reaction Sc(CH3CH(CH2)CH3)Cp2* → ScCp2* + CH3CH(CH2)CH3* on Al/Sc-terminated Al3Sc(111) / harmonic transition-state theory on RPBE//rev-vdW-DF2 / log10 of the backward rate constant in s⁻¹ (300 °C, per site at unit coverages): 6.6
hydroxylated monoclinic HfO2(-111), with 2.3 terminal OH and 2.3 bridging OH per nm², surface Hf atom (bonded to 6 O, and to Cl of the adsorbate; 1.8 Å below the adsorbate-free surface's top heavy atom) beside the adsorbed product of the step O-HfCl3* + H2O → O-HfCl2(OH)* + HCl (earlier: HfCl4 binds at O-H and loses Cl as HCl), coverage 0.76 per nm² / r2SCAN+rVV10 (remark: the product may have lower forms) / shortest bond length Hf-O: 2.05 Å / longest bond length Hf-O: 2.29 Å / bond length Hf-Cl (to the adsorbate): 2.76 Å
Si-Si cleavage reaction between F⁻(aq) and the Si(SiH3)(OH)F-SiH3 cluster model of silicon, 3 additional explicit water molecules, 1 M etchant, associative mechanism / B3LYP-D4/C-PCM (remark: this method missed its lab check) / Gibbs energy rise at 25 °C (between the two points that set ωB97M-V's barrier): 70.3 kJ/mol
Σ43 (335)[1-10] symmetric tilt grain boundary in fluorite CoSi2 / r²SCAN (remark: not checked against measurements; may include another fault beside the boundary; a lower structure may exist; may depend on the cell's size) / work of separation: 2.81 J/m²
O_i in amorphous InGaZnO4 with a low mass density of 5.53 g/cm³, site geometry at q = 0: peroxide, O(1)–In 2.29, 2.29 Å, O(2)–In 2.12, 2.22, 2.31 Å / HSE (remark: a learned potential made the glass; not checked against measurements, and a related check on crystals missed; a single hole may be bound too weakly; one site in one model) / transition level below conduction band (0/-1): 1.02 eV / transition level below conduction band (-1/-2): 1.42 eV / transition level above valence band (0/-1): 1.35 eV / transition level above valence band (-1/-2): 0.96 eV
α-Al2O3 (0001) (hydroxylated, bridging OH: 15.3 nm⁻²), C atom (bonded to 3 H and B; one of 3 alike) of intact adsorbed BMe3, coverage = 0.73/nm2 / r2SCAN ΔSCF on r2SCAN+rVV10 geometries (remark: its lab check passed, but had no case like this) / core-level C 1s binding energy (from the vacuum level of the adsorbate-free surface, calibrated to one measured line): 287.91 eV
interstitial H near the SiO2/Si0.75Ge0.25(110) interface, with the Si0.75Ge0.25 strained to Si, 5.2 Å into the amorphous SiO2 from interface 2, bonded to 1 O at charge +1, bonded to 1 Si at charge -1, Fermi level at the VBM of Si0.75Ge0.25, against H2 molecules / r²SCAN (remark: one site in one model; not checked against measurements) / formation energy (charge +1): 1.21 eV / formation energy (charge 0): 2.30 eV / formation energy (charge -1): 2.42 eV
extra O atom at an interstitial site near the amorphous SiO2/amorphous InGaZnO4 interface, 3.2 Å into the amorphous InGaZnO4 from interface 2, bonded to 2 In + 1 O at charge +1, bonded to 3 In + 1 Zn at charge -2 / HSE (remark: one site in one model; a metastable level; this method missed its lab check) / transition level above valence band of amorphous InGaZnO4 (-1/-2): 1.59 eV / transition level below conduction band of amorphous InGaZnO4 (-1/-2): 1.04 eV / transition level above valence band of amorphous SiO2 (-1/-2): 2.75 eV / transition level below conduction band of amorphous SiO2 (-1/-2): 4.72 eV
perovskite-phase CaTiO3, (111) film at 0% biaxial strain, space group Pmn21 / GGA-PBEsol (remark: not checked against measurements) / strain energy relative to the stress-free cell: 2.5 meV per formula unit / mean in-plane stress (positive if tensile): 0.9 GPa
gaseous SiH2(CH2Ph), name: (benzyl)dihydridosilicon / ωB97M-V//ωB97X-D3(BJ) (remark: not checked against measurements) / adiabatic ionization energy (the cation is rearranged): 6.26 eV
WSi2 [I4/mmm], Ti migration by the vacancy mechanism, on W's site, paired with a vacancy of W / RPBE on r2SCAN geometries (remark: not checked against measurements; may not be converged with the cell's size) / solute-vacancy binding energy (positive if they attract): 0.03 eV
non-crystalline SiCN hydrogenated to 39 at.% H (cell formula Si36N22C28H54), reaction Si-C + HBr → Si-Br + H-C of one molecule with one Si-C bond, at one 1.89 Å bond picked for a low transition state, with the attacked Si bonded to 1 H, 2 N and 1 C, and the leaving C to 1 H and 3 Si at angles of 99°, 112° and 124° to the bond, in the product / r2SCAN+rVV10 (remark: the glass is a bond-switching model) / distance from the attacked Si to the leaving C: 3.18 Å / distance from the attacked Si to the molecule's Br: 2.31 Å / distance from the molecule's Br to the transferred H: 2.40 Å / distance from the leaving C to the transferred H: 1.08 Å
amorphous GaZnO_x (Ga/Zn = 1/2), Zn atom (bonded to 6 O; to 4 O without the defect; 2.65 Å from the defect) at interstitial H (charge -1; as a hydroxyl; nearest metals Ga at 2.3 Å, Zn at 2.3 Å, Zn at 2.4 Å, Zn at 2.6 Å and Zn at 2.7 Å) / r²SCAN (remark: such values missed their lab check; a learned potential made the glass; metals trap two of the electrons, and in HSE06 such forms are almost never as stable as charge +1; includes a lasting rearrangement of the glass) / quadrupole coupling C_Q of ⁶⁷Zn: -9.7 MHz / field-gradient asymmetry η: 0.26
isolated slab with 6 metal-atom layers built from bulk ferroelectric Pca21 ZrO2 in the (100) orientation, polar axis c, 1×2 cell, bare, doped with 1 La for Zr and 1 interstitial H per 51 Å² cell, dopants in the second cation layer / one-shot HSE06 on r2SCAN+rVV10 orbitals and geometries (remark: not checked against measurements; includes a move of the H to the surface; the k-mesh can miss a band edge) / ionisation energy (face near the dopants): 6.76 eV / ionisation energy (far face): 8.35 eV / electron affinity (face near the dopants): 1.79 eV / electron affinity (far face): 3.38 eV / calculated band gap (counting any surface states): 4.97 eV
Si-I, Ni_Si center, charge +1, spin 1/2, about C3v symmetry, nucleus: Si with 4 Si at 2.35 to 2.37 Å, 3.92 Å from the atom with the most spin, mean of 3 alike / HSE (remark: sensitive to the k-mesh; the isotropic part lacks core polarization) / isotropic ²⁹Si hyperfine coupling a: -16.6 MHz / axial ²⁹Si hyperfine coupling b (A∥ = a + 2b): -4.93 MHz
polar orthorhombic (Pca21) HfO2 with Sn on 3.12% of the cation sites, unstressed, disorder represented by a single Hf31SnO64 quasirandom cell / LDA (remark: not checked against measurements) / lattice constant a: 5.184 Å / lattice constant b: 4.977 Å / lattice constant c: 4.999 Å
fragmentation of an isolated RuH(PF3)2 molecule into RuH(PF3)⁻ and PF3 upon electron attachment / PBE0-D3(BJ)//ωB97X-D3(BJ) (remark: not checked against measurements) / thermochemical threshold energy at 0 K: 0.54 eV
Sb adatom at a close-packed Mo(110) step / GGA-PBEsol (remark: not checked against measurements) / adsorption energy at the step's foot, from the free atom (negative if bound): -5.581 eV
the gas-phase dissociative ionization e⁻ + HfCl4(NHMe2) → HfCl4 + HNMe2⁺ + 2 e⁻ / PBE0-D3(BJ)//ωB97X-D3(BJ) (remark: not checked against measurements) / thermochemical threshold energy at 0 K: 9.14 eV
F-43m SiGe host with phosphorus incorporated at 0.926% of the germanium lattice positions (2.2×10²⁰ cm⁻³), ordered alloy supercell, periodic charge-neutral doping, pristine r2SCAN lattice constants, SOC not included / r²SCAN (remark: not checked against measurements) / Fermi level above the conduction band edge (undoped host with as many electrons in rigid bands): 0.105 eV / density of states at the Fermi level (undoped host with as many electrons in rigid bands): 3.1e+21 per eV per cm³
gas-phase silylation reaction WF6 + Si2H6 → W(SiH3)F5 + SiH3F / transition-state theory with Eckart tunneling on ωB97M-V//ωB97X-D3(BJ) (remark: not checked against measurements) / log10 of the reaction probability per collision (100 °C, high-pressure limit): -32.4 / log10 of the reaction probability per collision (200 °C, high-pressure limit): -26.6 / log10 of the reaction probability per collision (300 °C, high-pressure limit): -22.9 / log10 of the reaction probability per collision (400 °C, high-pressure limit): -20.2
W(110) (clean surface), reaction Hf(MeCp)2Me(OMe) → C14H19HfO* + H* (by C-H scission; Hf(MeCp)2Me(OMe) = methoxo(methyl)bis(methylcyclopentadienyl)hafnium) at a full inhibitor layer of acetic acid (bound by AcOH → C2H3O2* + ½ H2; 7.4 per nm²), less one molecule per cell,, 1.48 nm² supercell, gas pressure 10 Pa / transition-state theory on r2SCAN+rVV10 (remark: not checked against measurements; a product has no bond to the surface, and might desorb; an unconfirmed saddle; assumes that the H is carried off; with estimated vibrations) / log10 of the net rate per site in s⁻¹, ignoring competing reactions (150 °C): -24.3 / log10 of the net rate per site in s⁻¹, ignoring competing reactions (250 °C): -20.5 / log10 of the net rate per site in s⁻¹, ignoring competing reactions (350 °C): -17.9
amorphous InGaO_x (In/Ga = 1/1), O atom (bonded to 2 In and 1 Ga; 3.29 Å from the defect) at interstitial H (charge -1; as a hydroxyl; nearest metals Ga at 2.5 Å, In at 2.6 Å, In at 2.8 Å, In at 2.9 Å and In at 3.0 Å) / HSE06 on r2SCAN geometries (remark: such values missed their lab check; a learned potential made the glass; metals trap two of the electrons, and in HSE06 such forms are almost never as stable as charge +1; includes a lasting rearrangement of the glass) / quadrupole coupling C_Q of ¹⁷O: 4.78 MHz
unsupported (-111) nanosheet comprising 5 cationic layers of m-ZrO2 (P21/c), peroxide-type oxygen adsorption on both sides, 4 O per side per 44 Å² cell / r2SCAN+rVV10 (remark: not checked against measurements) / surface stress along the cell's 6.76 Å edge (positive if tensile): -1.29 N/m / surface stress perpendicular to the cell's 6.76 Å edge (positive if tensile): -2.22 N/m / magnitude of the shear surface stress along the cell's 6.76 Å edge: 0.13 N/m